crystal  symmetry  system  theory  result
La2Ti2GeO9  C2/m  -  r2SCAN  volume 12.8 Å³/atom
In2GaAsBi2  I-4m2  in the unit cell of In2GaAsSb2  optB86b-vdW  density of states within about 0.2 eV of the Fermi level 0.075 states/eV per atom
ZnHf4InC2  P-6m2  in the unit cell of MgHf4InC2  HISS  computed band gap 0.00 eV
ordered Ga0.5Al0.5BP2  Amm2  -  optB86b-vdW  volume 15.8 Å³/atom